CaN6 in Fddd, #70, -1.2% (100) biaxial strain by DFT-PBEsol -> strain-induced change in total energy 1.144 meV/atom, direction-averaged in-plane stress σip (positive for tension) -0.997 GPa
CuPtNi2Al2 in Amm2, #38, -1.6% uniaxial strain parallel to [001] by EAM (force field) -> strain-induced change in total energy 0.685 meV/atom, uniaxial stress σ (positive in tension) -0.985 GPa
Pb3SnTe4 in C2/m, #12, +1% (001) biaxial strain by GFN1-xTB (tight binding) -> strain-induced change in total energy 2.452 meV/atom, direction-averaged in-plane stress σip (positive for tension) 1.349 GPa
BaSbAs in P21/m, #11, -1% uniaxial strain parallel to [001] by DFT-r2SCAN -> strain-induced change in total energy 0.523 meV/atom, uniaxial stress σ (positive in tension) -0.481 GPa